Calculated properties

Compound; Space group; Case; Method; Remark; Result
Ca2MgPd2; Immm, No. 71; -; HSEsol; -; N(E) within ~0.2 eV of E_F 0.345 states/eV per atom
Li4Pd4Ge; I4/mmm; -; r2SCAN+rVV10; -; N(E) within ~0.2 eV of E_F 0.420 states/eV per atom
Hf4Co; I4/m, No. 87; P = 6 GPa; PBEsol; -; N(E) within ~0.2 eV of E_F 1.026 states/eV per atom
SnMo2CGe2; I-4m2; -; MS-B86bl; -; N(E) within ~0.2 eV of E_F 0.568 states/eV per atom
TaPt; P4/nmm, No. 129; +1.5% isotropic strain within the (100) plane; HSE06; -; "N(E) within ~0.2 eV of E_F 0.319 states/eV per atom; average electron speed at the Fermi level 7.538 10⁵ m/s; ΔE vs. the undeformed cell 5.098 meV per atom; average in-plane stress (σ_xx + σ_yy)/2 (tensile > 0) 3.302 GPa"
Ba2Au; P-3m1, No. 164; -; TPSS; -; "N(E) within ~0.2 eV of E_F 0.827 states/eV per atom; average electron speed at the Fermi level 4.258 10⁵ m/s"
YPt2Al3; P6/mmm, No. 191; -; LDA; -; N(E) within ~0.2 eV of E_F 0.405 states/eV per atom
Ba2SiAl; R3m, No. 160; -; HSE06; doubtful: the cell's symmetry or starting geometry may have kept it from a lower structure; "N(E) within ~0.2 eV of E_F 0.863 states/eV per atom; average electron speed at the Fermi level 3.880 10⁵ m/s"
YPd2Al; P63/mmc, No. 194; -; r²SCAN; -; N(E) within ~0.2 eV of E_F 0.548 states/eV per atom
Cu7Te; Fm-3m; on the lattice of Pd7Te; HSE12; -; N(E) within ~0.2 eV of E_F 0.312 states/eV per atom
ScZnGaAl; Pmmm, No. 47; -; WC+SOC; -; "N(E) within ~0.2 eV of E_F 0.306 states/eV per atom; average electron speed at the Fermi level 7.535 10⁵ m/s"
Ni3Sn4; C2/m, No. 12; under +2.4% shear between [010] and [100]; r²SCAN; -; "N(E) within ~0.2 eV of E_F 0.396 states/eV per atom; ΔE vs. the undeformed cell 1.707 meV per atom; shear stress τ 1.259 GPa"